compound, space group, method, hole effective mass (harmonic mean over directions) [m₀]
Ba2SrCdS4 (barium strontium cadmium sulfide), No. 65, WC, 0.550